BaCaS2 [P63/mmc], Pb substituting for Ca, 1 in 8; DFT (r2SCAN); lattice parameter a: 4.234 Å; lattice parameter c: 14.33 Å; mean dopant–neighbour distance over the 6 closest atoms: 2.991 Å; ΔV/V (per-atom volumes): 1.017 %
AlGa2P3 [C222]; hybrid DFT (HSE06); lattice parameter a: 5.464 Å; b lattice parameter: 16.40 Å; lattice parameter c: 5.464 Å; ρ_calc: 3.518 g/cm^3; nearest-neighbor distance averaged over all atoms: 2.365 Å; mean interatomic distance between gallium and its 4 nearest neighbouring atoms: 2.367 Å